compound	symmetry	functional	remark	ΔE<sub>mix</sub> vs. R3m TaSe<sub>2</sub> and R3m NbSe<sub>2</sub> [meV per atom]
ordered Ta<sub>0.75</sub>Nb<sub>0.25</sub>Se<sub>2</sub>	R3m	HSE06+D3(BJ)	doubtful: the cell and its end members may not have kept one structure	-8.068